Simulation summary

Crystal & Symmetry & Method & ⟨dNN⟩ (As site, 5-fold coordination) [Å] \\
\hline
TlAsP2S6 & P21 & HSE06 & 2.592 \\